Calculated properties

Ho₈Ga₁₅Sb in P6̄m2, #187 by HSE06 (remark: 4f levels left out) => theoretical VBM–CBM gap 0.00 eV
Mg4ZnS5 in I4/m by HSE06 => theoretical VBM–CBM gap 2.93 eV
Ir2(SO4)3 in R-3, start: r²SCAN by GW (G₀W₀@r²SCAN) => theoretical VBM–CBM gap 4.52 eV
LaB₃C₃ in Cmme, #67 by HSE06 => theoretical VBM–CBM gap 0.00 eV
TlSr2AlO5 in Ima2 by HSE06 => theoretical VBM–CBM gap 0.95 eV
Bi(SO3)F in P21/m by G0W0 with spin-orbit coupling => theoretical VBM–CBM gap 4.99 eV
molybdenum ditelluride in R3m, #160 by HSE06+D3 => theoretical VBM–CBM gap 0.92 eV; vs expt.: MoTe2 (P63/mmc): band gap = 1.0 eV (single crystal, resistivity versus temperature)
Ge₂Si₁₇ in Imma, #74 by HSE06 => theoretical VBM–CBM gap 0.86 eV
Y₄Si₃ in I4̄3d, #220 by r2SCAN => theoretical VBM–CBM gap 0.00 eV
La₂Zn₂O₂Te₂Se in I4̄m2, #119 by evGW0 => theoretical VBM–CBM gap 3.42 eV
Ca₂OsO₆ in P4₂/mnm, #136 by HSE06 => theoretical VBM–CBM gap 2.02 eV
Ca₇CdO₈ in Fm3̄m, #225 by HSE06 => theoretical VBM–CBM gap 4.87 eV
Si₂OSeS₂ in P4̄n2, #118 by HSE06 => theoretical VBM–CBM gap 3.45 eV
NaTh₂O₂Te₂Cl in I4/mmm, #139 by r²SCAN+rVV10 => theoretical VBM–CBM gap 1.19 eV
TlSr₂TaO₆ in P2₁/c, #14 by HSE06 => theoretical VBM–CBM gap 3.75 eV
CaBAsO₅ in C2/c, #15 by r2SCAN => theoretical VBM–CBM gap 3.45 eV
RaSn₂Se₅ in P2₁/c, #14 by r²SCAN+rVV10 => theoretical VBM–CBM gap 0.46 eV
NaThAgPo₃ in Pnma, #62, NSP calculation by r²SCAN+rVV10 => theoretical VBM–CBM gap 1.10 eV
LuAP in Pnma, #62 by G0W0 with spin-orbit coupling => theoretical VBM–CBM gap 8.72 eV
AgAu6Sc7O14 in P-1 by HSE06 => theoretical VBM–CBM gap 3.10 eV
Sc₂Ti₆C₇ in C2/m, #12 by revTPSS => theoretical VBM–CBM gap 0.00 eV
TaWB₂ in C2/m, #12 by PBEsol => theoretical VBM–CBM gap 0.00 eV
Sc₁₇RuMo₂SbO₃₆ in P1, #1 by r2SCAN => theoretical VBM–CBM gap 1.08 eV
MoZn₄In₇Sn₄Sb₁₅Br in P1, #1 by r²SCAN+rVV10 => theoretical VBM–CBM gap 0.00 eV
Sr₈Ca₇CrO₁₆ in P1̄, #2 by r²SCAN0 => theoretical VBM–CBM gap 3.99 eV
AcAlP₂ in Pnma, #62 by HSE06 => theoretical VBM–CBM gap 0.43 eV
potassium nickel(IV) periodate in P312, #149 by DD-RSH-CAM with spin-orbit coupling => theoretical VBM–CBM gap 5.08 eV
magnesium orthotellurate in Ia3̄, #206 by HSE06 => theoretical VBM–CBM gap 4.25 eV
Na3Li3Sb2 in P3m1 by HSE06 with spin-orbit coupling => theoretical VBM–CBM gap 1.24 eV
BeIr₂O₄ in Pnma, #62 by HSE06 => theoretical VBM–CBM gap 2.91 eV
LuIn₃O₆ in R32, #155 by HSE06 => theoretical VBM–CBM gap 3.05 eV
InAlF6 in R-3 by HSE06 => theoretical VBM–CBM gap 7.74 eV